First-principles data

According to r²SCAN molecular dynamics, one impact of a neutral 25 eV Ne atom on F/Si(100)-(2×1) (two F per dimer, one on each atom) (incident along the normal, on a line that passes 1.31 Å from Si 2.5 Å below the top and 0.63 Å from Si 3.9 Å below the top, slab at 0 K) (remark: one trajectory, not a mean) has a Ne projectile depth at deepest penetration (from the topmost host atom, positive downward) of 3.58 Å, a r_min(projectile–F) over the trajectory of 2.10 Å, a r_min(projectile–Si) over the trajectory of 1.30 Å, an energy of the most energetic Si recoil in the target of 10.43 eV and an energy of the most energetic F recoil in the target of 0.26 eV.